niobium oxynitride [Fdd2] by r2SCAN -> modulus of the oxygen nuclear quadrupole coupling e²Qq/h 2.07 MHz, highest O NQR frequency 0.578 MHz, principal EFG component Vzz at the N site 1.43 ×10²¹ V/m², EFG asymmetry parameter η at the N site 0.68, modulus of the nitrogen nuclear quadrupole coupling e²Qq/h 0.707 MHz, highest N NQR frequency 0.650 MHz
Ti3CuZn2 [P4/mmm] by r2SCAN -> modulus of the zinc nuclear quadrupole coupling e²Qq/h 12.8 MHz, highest Zn NQR frequency 3.85 MHz
YRhGe2 [R-3m] by r2SCAN -> modulus of the germanium nuclear quadrupole coupling e²Qq/h 25.0 MHz, highest Ge NQR frequency 4.16 MHz
NiGeF6 [R-3] by r2SCAN+U -> modulus of the germanium nuclear quadrupole coupling e²Qq/h 1.99 MHz, highest Ge NQR frequency 0.331 MHz, principal EFG component Vzz at the F site 16.3 ×10²¹ V/m², EFG asymmetry parameter η at the F site 0.22
aluminate sodalite Ca4Al6WO16 [I-43m] by r2SCAN -> modulus of the aluminum nuclear quadrupole coupling e²Qq/h 4.26 MHz, highest Al NQR frequency 1.28 MHz, principal EFG component Vzz at the W site 0.00 ×10²¹ V/m²
CuTaO3 [R-3] by r2SCAN -> modulus of the tantalum nuclear quadrupole coupling e²Qq/h 1239 MHz, highest Ta NQR frequency 266 MHz, principal EFG component Vzz at the O site 2.55 ×10²¹ V/m², EFG asymmetry parameter η at the O site 0.35, modulus of the oxygen nuclear quadrupole coupling e²Qq/h 1.58 MHz, highest O NQR frequency 0.462 MHz
La2Pd3CuZn4 [P-4m2] by r2SCAN -> modulus of the copper nuclear quadrupole coupling e²Qq/h 12.8 MHz, highest Cu NQR frequency 6.39 MHz
RbPaVO4 [Imma] by r2SCAN+U -> modulus of the vanadium nuclear quadrupole coupling e²Qq/h 2.60 MHz, highest V NQR frequency 0.511 MHz
RbCuF4 [P2_1/c] by r2SCAN -> modulus of the copper nuclear quadrupole coupling e²Qq/h 124 MHz, highest Cu NQR frequency 62.0 MHz
Sr3TaP3O [Pnma] by r2SCAN+rVV10 -> modulus of the oxygen nuclear quadrupole coupling e²Qq/h 0.264 MHz, highest O NQR frequency 0.079 MHz
Ag2CuMnF8 [C2] by r2SCAN+U -> modulus of the manganese nuclear quadrupole coupling e²Qq/h 32.0 MHz, highest Mn NQR frequency 9.14 MHz
MgV2O4 [I4_1/a] by r2SCAN+U -> modulus of the vanadium nuclear quadrupole coupling e²Qq/h 9.16 MHz, highest V NQR frequency 1.96 MHz, principal EFG component Vzz at the O site 1.04 ×10²¹ V/m², EFG asymmetry parameter η at the O site 0.91, modulus of the oxygen nuclear quadrupole coupling e²Qq/h 0.643 MHz, highest O NQR frequency 0.173 MHz
TaNi6Zn [P-6m2] by r2SCAN -> modulus of the zinc nuclear quadrupole coupling e²Qq/h 0.501 MHz, highest Zn NQR frequency 0.150 MHz
Ta2NbFe8Al [P3m1] by r2SCAN -> modulus of the aluminum nuclear quadrupole coupling e²Qq/h 0.193 MHz, highest Al NQR frequency 0.058 MHz
CrZr3S8 [R-3m] by r2SCAN+rVV10 -> modulus of the zirconium nuclear quadrupole coupling e²Qq/h 6.62 MHz, highest Zr NQR frequency 1.98 MHz
LiCuF2 [R-3m] by r2SCAN -> modulus of the copper nuclear quadrupole coupling e²Qq/h 25.7 MHz, highest Cu NQR frequency 12.8 MHz, principal EFG component Vzz at the F site 9.82 ×10²¹ V/m², EFG asymmetry parameter η at the F site 0.00